When stishovite (silicon(IV) oxide) (at 4 GPa) is calculated with DFT (PBE) (remark: doubtful: it includes the strain energy of another functional's geometry), the enthalpy difference with respect to the P41212 structure is 23.22 meV/atom.
We ran MS2 on tetragonal carbon dioxide in P42/mnm (at 4 GPa) (remark: doubtful: it includes the strain energy of another functional's geometry) and found that its enthalpy difference with respect to the P41212 structure is 1099 meV/atom.